Task: estimate the SCAN result for a neutral Te vacancy (site 2 of 3) in Hf2TiTe6 (space group P-3m1) (36-atom cell).
Answer: density of states within about 0.4 eV of the Fermi level 0.390 states/eV per atom

Task: estimate the r2SCAN result for substitutional tin on the indium site in CsCl-type RhIn (1 in 16).
Answer: density of states within about 0.4 eV of the Fermi level 0.511 states/eV per atom

Task: estimate the r2SCAN result for hexagonal VWRu6 (space group P-6m2).
Answer: density of states within about 0.4 eV of the Fermi level 1.131 states/eV per atom

Q: What does BEEF-vdW give for orthorhombic Ti6MoCo5 (space group Immm)?
A: The density of states within about 0.4 eV of the Fermi level is 0.880 states/eV per atom, the spin polarisation near the Fermi level is 20.62 % and the largest spin moment on one atom is 0.786 μB.

Q: What does SG4 give for cubic Ni3Si (trinickel silicide) (space group Pm-3m)?
A: The density of states within about 0.4 eV of the Fermi level is 0.639 states/eV per atom.

Task: estimate the optB88-vdW result for a neutral carbon vacancy (site 1 of 2) in orthorhombic Ti3VC3 (space group Cmcm) (28-atom cell) (remark: doubtful: the average over energy may be far from the value at the Fermi level itself, and can even change the other way).
Answer: density of states within about 0.4 eV of the Fermi level 0.529 states/eV per atom

Q: What does optPBE-vdW give for LaNi6Si4 (space group P-6m2)?
A: The density of states within about 0.4 eV of the Fermi level is 0.571 states/eV per atom.

Q: What does PBEsol give for tetragonal Zr4FeAg (space group P4/mcc)?
A: The density of states within about 0.4 eV of the Fermi level is 1.222 states/eV per atom, the shear modulus (Hill average) is 23.34 GPa, the Young's modulus (Hill average) is 65.41 GPa, the elastic constant C11 is 148.5 GPa, the elastic constant C12 is 120.8 GPa and the elastic constant C13 is 81.56 GPa.